Relaxed structures from a DFT study of interstitial O in Mg3CdTe4 (P-43m)

They can include metastable forms and reference structures, such as a clean host or a free molecule. Learned potentials proposed many of the starting structures, and made any amorphous part.

A periodic cell (Cd12Mg36OTe48, charge -1, atomic moments summing to 0.6 μB), relaxed in r2SCAN+rVV10:
97
Lattice="6.4584 12.9167 6.4584 6.4584 6.4584 -12.9167 -6.4584 12.9167 -6.4584" pbc="T T T"
Te 1.383 21.002 -17.689
Mg 0.085 16.203 -16.14
Te 1.794 17.882 -14.697
Te 4.856 14.461 -14.516
Te 4.834 27.49 -14.494
Te 4.812 20.996 -14.289
Mg 3.255 16.19 -13.015
Cd 0.074 19.374 -13.011
Mg 3.24 9.685 -12.877
Cd 0.012 12.927 -12.905
Mg -3.21 16.151 -12.892
Cd 6.497 19.33 -12.819
Mg 3.202 22.649 -12.818
Te 8.06 14.544 -11.274
Te 1.679 14.585 -11.33
Te -1.589 17.78 -11.325
Te 8.055 27.403 -11.285
Te 4.77 11.332 -11.244
Te 4.807 17.699 -11.248
Te 1.613 20.992 -11.246
Te 4.835 24.243 -11.237
Mg 6.452 16.127 -9.668
Mg 0.048 16.185 -9.744
Mg 3.228 19.362 -9.681
Mg 9.698 19.356 -9.673
Mg 0.005 22.597 -9.658
Mg 6.462 22.605 -9.69
Mg 3.251 25.878 -9.657
Mg 3.226 6.456 -9.646
Mg -0.009 9.703 -9.61
Mg 6.366 9.74 -9.629
Mg 3.132 12.915 -9.62
Mg 9.661 12.98 -9.63
Te -1.601 14.539 -8.281
Te 8.09 11.279 -8.066
Te 4.825 14.525 -8.091
Te 1.641 17.75 -8.067
Te 8.08 17.745 -8.069
Te 4.834 21 -8.101
Te 11.258 21.013 -8.091
Te 1.65 24.212 -8.08
Te 8.092 24.177 -8.066
Te 4.871 27.516 -8.084
Te 4.767 8.117 -8.035
Te 1.493 11.358 -7.944
Mg 3.288 16.172 -6.462
Cd 12.841 19.336 -6.465
Cd 0.043 19.455 -6.454
Mg 3.251 22.599 -6.469
Cd -0.019 6.444 -6.425
Mg 3.144 9.704 -6.407
Cd 6.441 12.891 -6.44
Mg 9.662 16.141 -6.431
Cd 6.475 19.413 -6.422
Cd -0.266 13.198 -6.16
Mg -2.755 15.669 -5.971
Te 1.679 7.99 -4.763
Te -1.636 11.051 -4.791
Te 4.829 11.245 -4.802
Te 1.839 14.532 -4.801
Te 8.071 14.539 -4.805
O -1.654 14.561 -4.801
Te 11.245 17.715 -4.787
Te 4.848 17.767 -4.804
Te -1.639 17.963 -4.798
Te 1.69 21.033 -4.788
Te 8.102 21.032 -4.765
Te 4.845 24.172 -4.834
Mg -2.749 13.396 -3.697
Mg -0.482 15.667 -3.695
Mg 3.218 25.794 -3.263
Mg 0.058 9.585 -3.169
Mg 3.279 12.868 -3.164
Mg 6.447 16.141 -3.21
Mg 3.135 19.259 -3.171
Mg 0.011 22.587 -3.203
Mg 0.061 3.268 -3.138
Mg 3.222 6.327 -3.119
Te 1.466 17.539 -1.782
Te 4.796 20.933 -1.66
Te 4.812 8.096 -1.635
Te 1.64 11.252 -1.592
Te 4.831 14.557 -1.593
Te 8.086 17.725 -1.61
Te 1.635 24.196 -1.61
Te 1.807 4.604 -1.448
Cd 0.06 19.265 -0.093
Cd 0.103 6.324 -0.034
Mg 3.24 9.656 0.043
Cd 6.469 12.929 0.025
Mg 3.159 16.191 -0.05
Mg 3.196 22.512 -0.024
Te 4.846 11.264 1.653
Te 1.67 14.556 1.67
Te 8.093 14.566 1.652
Te 4.824 17.685 1.656
Mg 3.231 19.343 3.232

A periodic cell (Cd12Mg36OTe48, charge +1, atomic moments summing to 0.6 μB), relaxed in r2SCAN+rVV10:
97
Lattice="6.4584 12.9167 6.4584 6.4584 6.4584 -12.9167 -6.4584 12.9167 -6.4584" pbc="T T T"
O 1.581 22.118 -17.782
Mg 3.531 19.096 -15.792
Te 4.773 14.601 -14.568
Te 1.588 17.661 -14.462
Te 4.873 21.06 -14.481
Te 4.844 27.495 -14.528
Mg 3.235 9.683 -12.881
Cd 0.014 12.882 -12.889
Cd 6.4 12.993 -12.936
Cd -0.034 19.43 -12.923
Cd 6.502 19.368 -12.86
Mg 3.208 22.623 -12.87
Mg 3.194 16.084 -12.797
Te 4.828 11.314 -11.294
Te 8.082 14.556 -11.276
Te -1.641 17.741 -11.286
Te 4.815 17.743 -11.264
Te 1.621 21.004 -11.262
Te 4.839 24.191 -11.262
Te 1.547 14.526 -11.171
Mg 6.746 9.811 -9.964
Mg 3.295 6.495 -9.678
Mg -3.232 12.931 -9.651
Mg 6.469 16.162 -9.677
Mg 3.209 19.366 -9.662
Mg 6.463 22.591 -9.667
Mg 3.237 25.813 -9.669
Mg 6.482 28.974 -9.671
Mg 3.229 12.9 -9.649
Mg 9.702 12.973 -9.647
Mg -0.139 16.122 -9.585
Te 5.037 8.179 -8.292
Te 1.6 11.287 -8.075
Te 8.133 11.303 -8.086
Te 4.822 14.565 -8.099
Te 1.589 17.71 -8.103
Te 8.102 17.744 -8.072
Te 4.821 21.004 -8.082
Te 1.631 24.187 -8.086
Te 8.113 24.177 -8.071
Te 4.835 27.429 -8.065
Te -1.891 14.629 -7.869
Mg 3.334 9.683 -6.588
Cd 6.447 12.92 -6.482
Cd -0.059 12.957 -6.475
Mg 3.215 16.149 -6.464
Mg 9.65 16.106 -6.451
Cd -0.043 19.372 -6.513
Mg 3.236 29.041 -6.454
Cd 6.453 19.375 -6.442
Mg 3.229 22.606 -6.444
Mg -3.567 16.39 -6.172
Te -4.563 13.702 -4.979
Te 1.706 8.101 -4.922
Te -1.626 11.2 -4.86
Te 4.821 11.274 -4.86
Te 1.643 20.944 -4.877
Te 1.613 14.547 -4.844
Te 8.094 14.51 -4.815
Te 4.832 17.716 -4.831
Te 11.272 17.657 -4.783
Te -1.643 17.789 -4.787
Te 8.108 20.993 -4.81
Te 4.815 24.2 -4.787
Mg 3.227 6.479 -3.255
Mg 0.057 9.617 -3.264
Mg 3.218 12.907 -3.263
Mg 0.004 16.16 -3.255
Mg -0.025 22.517 -3.338
Mg 6.447 9.702 -3.23
Mg 6.479 16.139 -3.235
Mg 3.229 19.341 -3.245
Mg 6.46 22.586 -3.229
Te 1.571 4.898 -1.665
Te 4.79 8.118 -1.652
Te 1.611 11.281 -1.662
Te 4.821 14.54 -1.664
Te 8.154 17.731 -1.666
Te 4.851 20.949 -1.654
Te 1.665 24.042 -1.744
Te 1.633 17.729 -1.637
Mg 3.193 9.701 -0.008
Cd 6.446 12.913 -0.018
Mg 3.238 16.13 -0.023
Cd -0.009 19.349 -0.009
Cd 6.503 19.329 -0.016
Mg 3.229 22.486 -0.025
Te 4.809 11.278 1.619
Te 8.096 14.525 1.634
Te 4.848 17.715 1.617
Te 1.647 20.955 1.643
Te 1.671 14.555 1.663
Mg 3.245 12.901 3.245
Mg 6.483 16.135 3.21
Mg 3.256 19.329 3.235
Te 4.85 14.558 4.843
Cd 6.277 12.606 6.204

A periodic cell (Cd12Mg36OTe48), relaxed in r2SCAN+rVV10:
97
Lattice="6.4584 12.9167 6.4584 6.4584 6.4584 -12.9167 -6.4584 12.9167 -6.4584" pbc="T T T"
Te 1.635 21.002 -17.737
Mg 3.202 19.347 -16.147
Mg 3.222 25.816 -16.13
Te 1.631 17.701 -14.559
Te 4.779 20.962 -14.526
Te 4.815 27.454 -14.53
Mg 3.224 9.671 -12.883
Cd 0.052 12.878 -12.917
Cd 6.466 12.939 -12.907
Mg 3.24 16.14 -12.909
Cd 0.012 19.362 -12.928
Cd 6.463 19.366 -12.908
Mg 3.243 22.604 -12.888
Cd 6.493 25.87 -12.88
Te 4.841 11.29 -11.284
Te 1.637 14.554 -11.275
Te 8.107 14.562 -11.26
Te -1.626 17.733 -11.29
Te 4.838 17.723 -11.269
Te 1.645 20.991 -11.273
Te 8.094 20.975 -11.255
Te 4.86 24.195 -11.271
Mg 6.557 29.029 -9.802
Mg 6.459 9.685 -9.685
Mg 3.235 12.913 -9.699
Mg 0.007 16.152 -9.678
Mg 3.25 19.365 -9.678
Mg 0.009 22.597 -9.694
Mg 6.477 22.593 -9.664
Mg 3.252 25.803 -9.671
Mg 6.482 16.164 -9.65
Mg 9.679 19.346 -9.644
Mg -0.267 9.823 -9.38
Te 4.935 27.427 -8.165
Te 4.83 8.078 -8.098
Te 1.658 11.319 -8.055
Te 8.096 11.261 -8.074
Te 4.838 14.536 -8.098
Te -1.635 14.553 -8.097
Te 1.645 17.743 -8.083
Te 4.848 20.99 -8.074
Te 11.277 20.979 -8.06
Te 1.64 24.184 -8.085
Te 8.144 24.194 -8.116
Te 8.07 17.763 -8.015
Mg -2.965 9.815 -6.711
Mg 3.234 9.674 -6.473
Mg -3.24 16.142 -6.464
Mg 3.246 16.12 -6.475
Cd -0.046 19.371 -6.493
Mg 3.249 22.588 -6.462
Mg 3.341 28.997 -6.512
Cd 6.456 12.9 -6.448
Cd 0.031 12.962 -6.436
Mg 9.688 16.139 -6.438
Cd 0.128 6.224 -6.313
Cd 6.508 19.467 -6.331
Te 1.611 8.087 -4.84
Te -1.602 11.322 -4.815
Te 4.816 11.265 -4.82
Te 8.109 14.512 -4.814
Te 1.657 14.58 -4.794
Te -1.648 17.732 -4.827
Te 4.843 17.698 -4.823
Te 11.284 17.736 -4.808
Te 1.584 21.024 -4.849
Te 4.813 24.213 -4.839
Te 8.028 21.178 -4.696
Mg 2.944 19.149 -3.382
Mg 3.212 6.444 -3.251
Mg 9.649 19.42 -3.263
Mg 3.221 25.859 -3.265
Mg 0.007 3.176 -3.184
Mg -0.016 9.692 -3.229
Mg 3.224 12.899 -3.228
Mg -0.078 16.079 -3.221
Mg 6.469 16.082 -3.219
Mg -0.028 22.604 -3.207
Te 5.073 20.298 -1.98
Te 4.794 8.097 -1.664
Te 8.175 17.648 -1.666
Te 1.628 24.224 -1.681
Te 1.629 4.829 -1.632
Te -1.64 8.09 -1.643
Te 1.632 11.27 -1.633
Te 4.83 14.514 -1.621
Te 1.532 17.627 -1.584
O 4.841 22.26 -1.549
Mg 3.231 9.69 0.007
Cd 6.484 12.905 0.03
Mg 3.228 16.088 0.01
Cd 0.014 25.803 0.012
Te 1.825 21.096 1.44
Te 4.817 11.286 1.647
Te 8.114 14.591 1.601
Te 4.797 17.653 1.697
Mg 3.224 19.41 3.182

A periodic cell (Cd12Mg36OTe48), relaxed in r2SCAN+rVV10:
97
Lattice="6.4584 12.9167 6.4584 6.4584 6.4584 -12.9167 -6.4584 12.9167 -6.4584" pbc="T T T"
Mg 0.012 16.145 -16.145
Mg 3.235 25.789 -16.103
Te 1.654 17.733 -14.551
Te 4.779 21.067 -14.593
Te 4.816 27.455 -14.53
Mg 3.331 16.125 -12.998
Cd -0.004 19.381 -12.952
Mg 3.223 9.705 -12.904
Cd 0.006 12.959 -12.907
Mg 3.2 22.615 -12.897
Cd 6.469 25.831 -12.898
Cd 6.306 19.673 -12.729
Te 4.831 11.325 -11.312
Te 1.682 14.592 -11.321
Te -1.65 17.747 -11.322
Te 1.628 20.992 -11.282
Te 4.82 24.195 -11.275
Te 8.059 14.491 -11.206
Te 4.811 17.753 -11.244
Te 8.12 21.112 -11.17
Mg 6.442 9.693 -9.729
Mg 3.211 12.919 -9.705
Mg 0.009 16.164 -9.746
Mg 3.206 19.381 -9.654
Mg 3.217 25.827 -9.689
Mg 6.454 16.151 -9.648
Mg 9.682 19.374 -9.642
Mg 6.449 22.681 -9.605
Te 4.818 8.066 -8.162
Te -1.673 14.599 -8.172
Te 1.612 11.302 -8.105
Te 8.067 11.256 -8.088
Te 4.792 14.562 -8.099
Te 1.599 17.745 -8.093
Te 8.085 17.741 -8.06
Te 4.817 21.019 -8.078
Te 11.281 21.028 -8.08
Te 1.614 24.195 -8.099
Te 8.125 24.262 -8.068
Te 4.814 27.474 -8.108
Mg -3.209 9.682 -6.452
Mg 3.243 9.672 -6.528
Cd 6.456 12.938 -6.488
Cd -0.061 12.978 -6.52
Mg -3.251 16.166 -6.489
Mg 3.203 16.154 -6.464
Cd -0.033 19.412 -6.494
Mg 3.213 22.616 -6.451
Mg 9.684 16.139 -6.435
Cd 6.441 19.373 -6.429
Te 1.663 8.06 -4.913
Te -1.625 11.315 -4.857
Te 4.84 11.255 -4.901
Te 1.592 14.563 -4.86
Te -1.649 17.759 -4.854
Te 8.074 14.542 -4.817
Te -4.811 14.56 -4.836
Te 4.807 17.716 -4.815
Te 11.29 17.735 -4.824
Te 1.615 21.009 -4.83
Te 8.085 21.017 -4.819
Te 4.819 24.22 -4.84
Mg 0.305 9.947 -3.389
Mg 2.974 12.648 -3.381
Mg 3.204 6.448 -3.264
Mg 6.451 9.705 -3.265
Mg -3.238 12.897 -3.252
Mg 0.003 16.18 -3.266
Mg 3.195 25.845 -3.271
Mg -3.174 6.484 -3.239
Mg 6.335 16.016 -3.209
Mg 9.644 19.329 -3.24
Mg 3.214 19.366 -3.245
Mg 0.039 22.587 -3.165
Mg 6.446 22.621 -3.237
O 1.715 11.262 -2.914
Te -1.521 8.199 -1.821
Te 1.607 4.842 -1.652
Te 4.783 8.129 -1.674
Te 4.609 14.352 -1.722
Te 8.015 17.667 -1.685
Te 4.807 21.011 -1.664
Te 1.626 17.738 -1.636
Te 1.664 24.212 -1.614
Te 1.298 11.047 -0.943
Cd -0.055 6.537 -0.083
Cd 6.395 12.923 -0.051
Cd -0.001 0.006 0.001
Mg 3.23 16.107 -0.045
Mg 9.661 16.147 -0.029
Cd 6.44 19.357 -0.042
Mg 3.371 9.563 0.222
Te 8.046 14.549 1.585
Te 4.812 17.717 1.586
Te 1.646 21.012 1.636
Te 4.886 11.298 1.729
Mg 6.444 16.151 3.206

A periodic cell (Cd6Mg18OTe24, charge +1, net moment 1 μB), relaxed in HSE06:
49
Lattice="6.4584 -6.4584 6.4584 6.4584 -6.4584 -6.4584 6.4584 12.9167 0" pbc="T T T"
Te 8.375 -5.667 -4.979
O 8.05 -3.739 -4.868
Te 11.24 -1.495 -4.781
Te 11.296 4.755 -4.803
Te 7.985 1.723 -4.699
Mg 6.752 -3.067 -3.525
Mg 12.996 3.162 -3.26
Mg 9.681 0.133 -3.155
Mg 9.742 6.457 -3.208
Mg 6.295 3.276 -3.073
Mg 10.029 -6.707 -2.843
Te 5.076 -4.775 -1.87
Te 11.288 -11.267 -1.607
Te 11.256 -4.64 -1.595
Te 14.551 -1.614 -1.639
Te 8.043 -1.512 -1.622
Te 11.327 1.701 -1.587
Te 14.57 4.741 -1.569
Te 8.081 4.856 -1.628
Te 4.501 1.77 -1.364
Mg 3.354 -3.349 -0.155
Cd 6.462 -6.429 -0.04
Cd 12.858 -6.293 0.039
Mg 16.058 -3.24 0.042
Mg 9.589 -3.109 0.047
Cd 12.892 -0.036 0.002
Cd 6.359 0.104 -0.012
Mg 9.673 3.276 0.009
Cd 6.439 6.501 -0.031
Mg 16.162 3.189 0.123
Mg 2.852 3.56 0.29
Te 11.276 -8 1.643
Te 8.079 -4.814 1.631
Te 4.803 -1.679 1.583
Te 14.556 1.55 1.647
Te 8.044 1.684 1.612
Te 11.294 4.87 1.613
Te 8.169 8.093 1.551
Te 11.227 -1.594 1.687
Mg 12.864 3.15 3.137
Mg 6.462 -3.239 3.223
Mg 9.633 0.072 3.233
Mg 6.448 3.319 3.18
Mg 9.687 6.473 3.222
Mg 9.676 -6.389 3.273
Te 14.611 4.667 4.681
Te 7.948 -1.499 4.808
Te 11.227 1.677 4.842
Cd 12.717 6.097 6.122

A periodic cell (Cd6Mg18OTe24), relaxed in HSE06 with forces of up to 0.31 eV/Å left:
49
Lattice="6.4584 -6.4584 6.4584 6.4584 -6.4584 -6.4584 6.4584 12.9167 0" pbc="T T T"
Te 7.822 -4.523 -5.551
Te 8.132 1.588 -4.873
Te 11.31 -1.646 -4.796
Te 11.296 4.826 -4.816
O 8.094 -4.846 -3.57
Mg 12.924 -3.279 -3.191
Mg 9.677 -0.01 -3.214
Mg 12.95 3.237 -3.209
Mg 9.704 6.493 -3.218
Mg 9.417 -6.177 -3.093
Mg 6.735 -3.502 -3.078
Te 4.91 1.613 -1.763
Te 11.292 1.633 -1.651
Te 8.111 4.831 -1.651
Te 14.565 -1.651 -1.642
Te 8.118 -1.619 -1.567
Te 14.563 4.805 -1.573
Te 11.273 8.084 -1.565
Te 11.317 -4.845 -1.55
Mg 3.471 3.378 -0.235
Mg 9.775 -9.669 0.042
Mg 3.233 -3.17 0.017
Mg 9.723 -3.218 0.04
Mg 16.169 -3.241 -0.01
Cd 6.399 -0.017 0.009
Cd 12.926 -0.01 -0.034
Mg 9.685 3.219 -0.02
Cd 6.467 6.446 -0.01
Cd 12.894 6.413 0.029
Cd 12.898 -6.579 0.058
Te 8.049 -4.796 1.626
Te 11.318 -1.608 1.647
Te 8.065 1.639 1.598
Te 14.584 1.604 1.583
Te 11.259 4.784 1.647
Te 8.075 8.112 1.6
Te 4.622 -1.426 1.695
Te 11.39 -8.211 1.781
Mg 9.697 -6.466 3.148
Mg 6.356 -3.14 3.123
Mg 13.004 -3.226 3.153
Mg 9.675 0.031 3.181
Mg 12.917 3.15 3.168
Mg 9.639 6.449 3.176
Te 8.07 -1.622 4.733
Te 14.57 4.755 4.711
Te 11.234 8.111 4.72
Te 11.287 1.609 4.814
Cd 12.777 6.261 6.22

A periodic cell (Cd6Mg18OTe24, charge -1, net moment 1 μB), relaxed in HSE06 with forces of up to 0.15 eV/Å left:
49
Lattice="6.4584 -6.4584 6.4584 6.4584 -6.4584 -6.4584 6.4584 12.9167 0" pbc="T T T"
Te 7.797 -4.776 -4.772
Te 11.2 -1.352 -4.757
Te 8.068 1.677 -4.795
Te 11.139 4.808 -4.833
Mg 10.142 -5.947 -3.63
Mg 12.917 3.372 -3.211
Mg 9.617 6.51 -3.244
Mg 6.375 -3.116 -3.08
Mg 9.592 0.118 -3.07
Te 8.2 -7.881 -1.815
Te 14.349 -1.743 -1.821
Te 4.811 1.646 -1.764
Te 17.628 1.617 -1.632
Te 11.308 1.754 -1.603
Te 8.052 4.884 -1.576
Te 11.205 8.098 -1.603
Te 8.044 11.308 -1.586
Te 7.98 -1.499 -1.446
Te 11.264 -4.802 -1.328
Mg 9.601 -9.58 -0.093
Cd 6.521 -6.438 -0.08
Mg 15.992 -3.182 -0.086
Cd 12.932 -0.027 -0.1
Cd 19.228 -0.014 0.018
Mg 9.712 3.309 0.042
Cd 6.433 6.581 0.03
Mg 9.655 9.702 0.037
Cd 12.964 -6.55 0.076
Mg 9.629 -3.134 0.12
Cd 6.163 0.308 0.346
Mg 3.671 2.78 0.531
Te 14.512 1.676 1.562
Te 11.316 4.922 1.629
Te 11.205 -8.114 1.659
Te 8.04 -4.806 1.679
Te 4.848 -1.801 1.735
Te 11.296 -1.541 1.675
Te 8.28 1.642 1.722
O 4.773 1.695 1.722
Te 8.058 8.165 1.683
Mg 5.957 2.785 2.828
Mg 9.63 -6.459 3.223
Mg 12.913 -3.165 3.226
Mg 12.899 3.262 3.202
Mg 9.584 6.42 3.237
Mg 6.524 -3.256 3.41
Mg 9.677 -0.085 3.397
Te 11.256 1.713 4.828
Te 8.213 -1.78 5.073

A periodic cell (Cd6Mg18OTe24, charge -2), relaxed in HSE06:
49
Lattice="6.4584 -6.4584 6.4584 6.4584 -6.4584 -6.4584 6.4584 12.9167 0" pbc="T T T"
Te 7.809 -4.805 -4.761
Te 11.224 -1.352 -4.753
Te 8.075 1.673 -4.79
Te 11.17 4.801 -4.808
Mg 10.13 -5.925 -3.646
Mg 12.936 3.361 -3.165
Mg 9.631 6.499 -3.227
Mg 6.407 -3.134 -3.098
Mg 9.601 0.089 -3.082
Te 8.206 -7.91 -1.765
Te 14.369 -1.74 -1.773
Te 4.805 1.652 -1.768
Te 17.64 1.624 -1.621
Te 11.295 1.746 -1.589
Te 8.043 4.877 -1.584
Te 11.213 8.096 -1.594
Te 8.051 11.311 -1.596
Te 7.974 -1.499 -1.481
Te 11.283 -4.823 -1.336
Mg 9.601 -9.594 -0.06
Cd 6.522 -6.459 -0.069
Mg 16.007 -3.172 -0.058
Cd 12.936 -0.026 -0.081
Cd 13.001 -6.572 0.043
Cd 19.242 -0.005 0.024
Cd 6.422 6.582 0.029
Mg 9.661 9.707 0.043
Mg 9.617 -3.14 0.058
Mg 9.694 3.303 0.053
Cd 6.172 0.305 0.325
Mg 3.64 2.81 0.522
Te 14.512 1.671 1.602
Te 11.291 4.927 1.645
Te 11.221 -8.113 1.664
Te 8.032 -4.794 1.668
Te 4.837 -1.778 1.718
Te 11.272 -1.548 1.66
O 4.747 1.723 1.704
Te 8.251 1.655 1.713
Te 8.06 8.161 1.687
Mg 5.93 2.802 2.813
Mg 9.639 -6.446 3.203
Mg 12.896 -3.172 3.205
Mg 12.888 3.272 3.211
Mg 9.572 6.426 3.278
Mg 6.506 -3.221 3.387
Mg 9.649 -0.062 3.37
Te 11.253 1.716 4.827
Te 8.242 -1.796 5.02

A periodic cell (Cd6Mg18OTe24, charge -1, net moment 1 μB), relaxed in HSE06 with forces of up to 0.18 eV/Å left:
49
Lattice="6.4584 -6.4584 6.4584 6.4584 -6.4584 -6.4584 6.4584 12.9167 0" pbc="T T T"
Te 11.169 4.803 -4.854
Te 7.765 -4.895 -4.827
Te 11.329 -1.312 -4.821
Mg 9.928 -6.095 -3.474
Mg 9.64 6.501 -3.266
Mg 6.344 -3.196 -3.223
Mg 9.674 0.141 -3.203
Mg 12.925 3.363 -3.214
Mg 6.357 3.255 -3.15
Te 8.197 -7.912 -1.763
Te 14.379 -1.738 -1.781
Te 8.097 -1.625 -1.704
Te 17.618 1.656 -1.67
Te 11.295 1.746 -1.607
Te 8.068 4.868 -1.635
Te 11.208 8.111 -1.616
Te 4.792 1.661 -1.489
Te 11.297 -4.826 -1.296
Mg 9.603 -9.597 -0.05
Cd 6.513 -6.424 -0.078
Mg 15.998 -3.195 -0.053
Cd 12.911 -0.038 -0.088
Cd 6.473 6.625 -0.1
Cd 13.094 -6.672 0.038
Mg 3.22 -3.174 0.032
Cd 6.501 -0.017 0.023
Mg 9.677 3.289 0.04
Mg 9.586 -3.115 0.093
Mg 3.674 2.773 0.893
Te 4.877 -1.667 1.645
Te 8.151 1.616 1.634
Te 14.499 1.658 1.573
Te 11.28 4.932 1.604
Te 8.055 8.183 1.637
Te 11.187 -8.029 1.653
Te 8.039 -4.784 1.679
Te 14.447 -4.769 1.665
Te 11.264 -1.568 1.671
O 4.606 1.853 2.421
Mg 6.097 2.993 2.977
Mg 12.874 3.274 3.164
Mg 9.563 6.447 3.219
Mg 9.662 -6.36 3.301
Mg 9.604 -0.045 3.33
Mg 6.478 -3.174 3.351
Te 11.218 1.729 4.774
Te 14.515 4.833 4.807
Te 8.274 -1.832 4.986
Cd 12.747 6.407 6.355

A periodic cell (Cd6Mg18OTe24, charge +2, net moment 2 μB), relaxed in HSE06 with forces of up to 0.10 eV/Å left:
49
Lattice="6.4584 -6.4584 6.4584 6.4584 -6.4584 -6.4584 6.4584 12.9167 0" pbc="T T T"
O 8.15 -3.894 -4.938
Te 11.282 -1.506 -4.751
Te 11.242 4.703 -4.774
Te 7.961 1.661 -4.686
Mg 6.819 -3.223 -3.593
Mg 12.986 3.134 -3.257
Mg 9.716 6.44 -3.197
Mg 9.701 0.11 -3.14
Mg 6.35 3.293 -3.095
Mg 10.096 -6.856 -2.847
Te 5.092 -4.822 -1.896
Te 11.231 -4.711 -1.657
Te 8.07 -1.602 -1.682
Te 8.186 11.187 -1.66
Te 14.535 -1.614 -1.598
Te 11.33 1.686 -1.568
Te 17.707 1.657 -1.604
Te 14.559 4.735 -1.595
Te 8.086 4.836 -1.6
Te 4.496 1.693 -1.308
Mg 9.854 9.466 -0.156
Cd 6.464 -6.446 -0.042
Cd 12.828 -6.33 0.036
Mg 9.619 -3.154 0.021
Cd 6.48 0.047 -0.039
Mg 9.697 3.267 0.029
Cd 6.442 6.489 -0.027
Mg 16.006 -3.281 0.059
Cd 12.885 -0.024 0.051
Mg 16.123 3.207 0.13
Mg 2.9 3.615 0.307
Te 2.187 0.716 1.109
Te 4.864 -1.733 1.531
Te 8.1 -4.844 1.623
Te 8.068 1.662 1.617
Te 11.299 4.882 1.638
Te 8.162 8.084 1.55
Te 11.315 -8.077 1.66
Te 11.224 -1.635 1.696
Te 14.536 1.605 1.718
Mg 9.715 -6.421 3.232
Mg 9.643 0.044 3.237
Mg 12.792 3.164 3.201
Mg 6.474 3.289 3.201
Mg 9.647 6.452 3.225
Mg 6.517 -3.306 3.271
Te 7.955 -1.52 4.82
Te 11.202 1.655 4.875
Cd 12.542 6.055 6.143

A periodic cell (Cd6Mg18OTe24, charge +1, net moment 1 μB), relaxed in DD-RSH-CAM with forces of up to 0.24 eV/Å left:
49
Lattice="6.4584 -6.4584 6.4584 6.4584 -6.4584 -6.4584 6.4584 12.9167 0" pbc="T T T"
Te 8.368 -5.639 -4.968
O 8.053 -3.747 -4.87
Te 11.232 -1.502 -4.773
Te 11.292 4.751 -4.8
Te 7.987 1.73 -4.691
Mg 6.765 -3.07 -3.544
Mg 12.996 3.164 -3.261
Mg 9.681 0.136 -3.153
Mg 9.744 6.456 -3.211
Mg 6.291 3.276 -3.068
Mg 10.033 -6.706 -2.854
Te 5.08 -4.771 -1.882
Te 11.281 -11.262 -1.613
Te 11.25 -4.638 -1.603
Te 14.556 -1.618 -1.643
Te 8.049 -1.521 -1.633
Te 11.325 1.707 -1.59
Te 14.576 4.743 -1.577
Te 8.084 4.852 -1.631
Te 4.488 1.773 -1.359
Mg 3.358 -3.349 -0.159
Cd 6.463 -6.428 -0.04
Cd 12.858 -6.289 0.041
Mg 16.058 -3.24 0.045
Mg 9.589 -3.111 0.046
Cd 12.891 -0.036 0.005
Cd 6.358 0.097 -0.013
Mg 9.673 3.277 0.01
Cd 6.436 6.5 -0.03
Mg 16.161 3.192 0.119
Mg 2.838 3.563 0.303
Te 11.276 -8.007 1.644
Te 8.087 -4.812 1.636
Te 4.809 -1.695 1.588
Te 14.561 1.555 1.649
Te 8.048 1.684 1.615
Te 11.291 4.865 1.618
Te 8.172 8.098 1.552
Te 11.221 -1.6 1.694
Mg 12.867 3.15 3.139
Mg 6.466 -3.242 3.224
Mg 9.631 0.071 3.237
Mg 6.449 3.317 3.181
Mg 9.685 6.474 3.219
Mg 9.678 -6.394 3.273
Te 14.613 4.665 4.681
Te 7.95 -1.504 4.811
Te 11.222 1.683 4.839
Cd 12.712 6.099 6.122

A periodic cell (Cd6Mg18OTe24), relaxed in DD-RSH-CAM with forces of up to 0.20 eV/Å left:
49
Lattice="6.4584 -6.4584 6.4584 6.4584 -6.4584 -6.4584 6.4584 12.9167 0" pbc="T T T"
Te 7.835 -4.533 -5.512
Te 8.134 1.593 -4.868
Te 11.306 -1.65 -4.797
Te 11.289 4.818 -4.808
O 8.095 -4.858 -3.59
Mg 12.922 -3.278 -3.198
Mg 9.68 -0.013 -3.22
Mg 12.949 3.235 -3.209
Mg 9.706 6.49 -3.219
Mg 9.405 -6.171 -3.095
Mg 6.753 -3.524 -3.076
Te 4.897 1.619 -1.764
Te 14.572 -1.659 -1.652
Te 11.287 1.634 -1.658
Te 8.117 4.823 -1.659
Te 11.306 -4.836 -1.562
Te 8.124 -1.628 -1.579
Te 14.567 4.802 -1.581
Te 11.271 8.091 -1.574
Mg 3.455 3.378 -0.228
Mg 9.776 -9.661 0.047
Mg 3.233 -3.168 0.018
Mg 9.72 -3.22 0.042
Mg 16.169 -3.244 -0.011
Cd 6.396 -0.019 0.007
Cd 12.93 -0.012 -0.034
Mg 9.686 3.218 -0.023
Cd 6.469 6.447 -0.013
Cd 12.897 6.417 0.036
Cd 12.894 -6.574 0.057
Te 8.054 -4.788 1.64
Te 11.314 -1.616 1.65
Te 8.072 1.643 1.599
Te 14.592 1.612 1.591
Te 8.083 8.116 1.606
Te 4.611 -1.428 1.703
Te 11.254 4.778 1.654
Te 11.39 -8.215 1.787
Mg 9.705 -6.471 3.143
Mg 6.352 -3.133 3.126
Mg 12.999 -3.23 3.156
Mg 9.677 0.031 3.178
Mg 12.923 3.156 3.17
Mg 9.644 6.451 3.178
Te 8.072 -1.621 4.729
Te 14.578 4.758 4.709
Te 11.228 8.124 4.72
Te 11.284 1.617 4.804
Cd 12.771 6.269 6.221
